Calculated properties

crystal & space group & theory & remark & excess enthalpy over a mechanical mixture of Fm$\bar{3}$m PbF$_3$ and Fm$\bar{3}$m PbCl$_3$ [meV/atom] \\
\hline
Cl2 F1 Pb1 & I4/mmm & PBEsol & doubtful: the cell and its end members may not have kept one structure & -5.573 \\